Cu3Au-type Pt3Pb by DFT (r2SCAN) -> colour CIELAB (L*) 85, colour CIELAB (a*) -7, colour CIELAB (b*) 2, colour CIELAB (C*) 7
orthorhombic Ba4BiOTe (space group Cmcm, orthorhombic) by r2SCAN+rVV10 -> colour CIELAB (L*) 59, colour CIELAB (a*) -4, colour CIELAB (b*) 1, colour CIELAB (C*) 4
monoclinic Ca3Pd2Ag4 (space group C2/m, monoclinic) by DFT (r2SCAN) -> colour CIELAB (L*) 80, colour CIELAB (a*) 5, colour CIELAB (b*) 11, colour CIELAB (C*) 12
trigonal Ti3NbIn2C2 (space group P3m1, trigonal) by DFT (r2SCAN) -> colour CIELAB (L*) 76, colour CIELAB (a*) 0.00, colour CIELAB (b*) 1, colour CIELAB (C*) 1
monoclinic Sc6GeAs2S3 (space group C2/m, monoclinic) by DFT (r2SCAN) -> colour CIELAB (L*) 66, colour CIELAB (a*) -1, colour CIELAB (b*) 2, colour CIELAB (C*) 2
LaAg3Si2 (space group C2/m) by DFT (r2SCAN) -> colour CIELAB (L*) 74, colour CIELAB (a*) 0.00, colour CIELAB (b*) -2, colour CIELAB (C*) 2
cubic La2RuGa6 (space group Fm-3m, cubic) by DFT (r2SCAN) -> colour CIELAB (L*) 76, colour CIELAB (a*) 4, colour CIELAB (b*) -4, colour CIELAB (C*) 5
hexagonal SrMg3Cu2 (space group P6/mmm, hexagonal) by DFT (r2SCAN) -> colour CIELAB (L*) 91, colour CIELAB (a*) -3, colour CIELAB (b*) 6, colour CIELAB (C*) 6
tetragonal Y2Au2In (space group P4/mbm, tetragonal) by DFT (r2SCAN) -> colour CIELAB (L*) 75, colour CIELAB (a*) 11, colour CIELAB (b*) 1, colour CIELAB (C*) 11
tetragonal LaIrGe3 (space group I4mm, tetragonal) by DFT (r2SCAN) -> colour CIELAB (L*) 78, colour CIELAB (a*) 1, colour CIELAB (b*) 3, colour CIELAB (C*) 4
TiTaInC (space group P-6m2) by DFT (r2SCAN) -> colour CIELAB (L*) 74, colour CIELAB (a*) -1, colour CIELAB (b*) -2, colour CIELAB (C*) 3
cubic Pt7Sb (space group Fm-3m, cubic) by DFT (r2SCAN) -> colour CIELAB (L*) 83, colour CIELAB (a*) -4, colour CIELAB (b*) 4, colour CIELAB (C*) 6
Sr2Pd (space group C2/m) by r2SCAN+rVV10 -> colour CIELAB (L*) 77, colour CIELAB (a*) 3, colour CIELAB (b*) 12, colour CIELAB (C*) 12
AgTe2Se (space group R3m) by r2SCAN+rVV10 -> colour CIELAB (L*) 93, colour CIELAB (a*) 0.00, colour CIELAB (b*) 0.00, colour CIELAB (C*) 0.00
Hf2Pd3Pt (space group P4mm) by DFT (r2SCAN) -> colour CIELAB (L*) 68, colour CIELAB (a*) 3, colour CIELAB (b*) 1, colour CIELAB (C*) 3
orthorhombic LaCo2Al5 (space group Immm, orthorhombic) by DFT (r2SCAN) -> colour CIELAB (L*) 74, colour CIELAB (a*) -1, colour CIELAB (b*) -1, colour CIELAB (C*) 2
SrCdSi (space group P63/mmc) by DFT (r2SCAN) -> colour CIELAB (L*) 79, colour CIELAB (a*) 0.00, colour CIELAB (b*) 10, colour CIELAB (C*) 10
tetragonal TiRhPdAl (space group I-4m2, tetragonal) by DFT (r2SCAN) -> colour CIELAB (L*) 76, colour CIELAB (a*) 1, colour CIELAB (b*) 1, colour CIELAB (C*) 2
orthorhombic TiTa6W5 (space group Immm, orthorhombic) by DFT (r2SCAN) -> colour CIELAB (L*) 75, colour CIELAB (a*) 3, colour CIELAB (b*) 1, colour CIELAB (C*) 3
tetragonal TiCuAs2 (space group P4/nmm, tetragonal) by DFT (r2SCAN) -> colour CIELAB (L*) 79, colour CIELAB (a*) 2, colour CIELAB (b*) 3, colour CIELAB (C*) 4
orthorhombic La2Ir9Al16 (space group Immm, orthorhombic) by DFT (r2SCAN) -> colour CIELAB (L*) 74, colour CIELAB (a*) 3, colour CIELAB (b*) 3, colour CIELAB (C*) 4
orthorhombic Ba2NiSi3 (space group Fmmm, orthorhombic) by DFT (r2SCAN) -> colour CIELAB (L*) 63, colour CIELAB (a*) 3, colour CIELAB (b*) -8, colour CIELAB (C*) 9
orthorhombic Y3Mg2RhIr2In (space group Amm2, orthorhombic) by DFT (r2SCAN) -> colour CIELAB (L*) 79, colour CIELAB (a*) 0.00, colour CIELAB (b*) -1, colour CIELAB (C*) 1
hexagonal Ba4SrGa5Sn (space group P-6m2, hexagonal) by DFT (r2SCAN) -> colour CIELAB (L*) 77, colour CIELAB (a*) 1, colour CIELAB (b*) 3, colour CIELAB (C*) 3
orthorhombic Ti3Ta2Mo3 (space group Immm, orthorhombic) by DFT (r2SCAN) -> colour CIELAB (L*) 80, colour CIELAB (a*) 0.00, colour CIELAB (b*) 3, colour CIELAB (C*) 3
MgZrZn17 (space group R3m) by DFT (r2SCAN) -> colour CIELAB (L*) 85, colour CIELAB (a*) 0.00, colour CIELAB (b*) -3, colour CIELAB (C*) 3
monoclinic IrPd2Pt3 (space group C2/m, monoclinic) by DFT (r2SCAN) -> colour CIELAB (L*) 90, colour CIELAB (a*) 0.00, colour CIELAB (b*) 3, colour CIELAB (C*) 3
Pt8In2As (space group P4/mmm) by DFT (r2SCAN) -> colour CIELAB (L*) 85, colour CIELAB (a*) 0.00, colour CIELAB (b*) 3, colour CIELAB (C*) 3
hexagonal TmCo3B2 (space group P6/mmm, hexagonal) by DFT (r2SCAN) -> colour CIELAB (L*) 77, colour CIELAB (a*) 3, colour CIELAB (b*) 5, colour CIELAB (C*) 6
AgZn7Ga4 (space group P-3m1) by DFT (r2SCAN) -> colour CIELAB (L*) 94, colour CIELAB (a*) 1, colour CIELAB (b*) 1, colour CIELAB (C*) 1
orthorhombic LaNi2Zn5 (space group Immm, orthorhombic) by DFT (r2SCAN) -> colour CIELAB (L*) 82, colour CIELAB (a*) 4, colour CIELAB (b*) 3, colour CIELAB (C*) 5
orthorhombic Ti4Mn3Rh (space group Pmmm, orthorhombic) by DFT (r2SCAN) -> colour CIELAB (L*) 77, colour CIELAB (a*) 2, colour CIELAB (b*) 0.00, colour CIELAB (C*) 2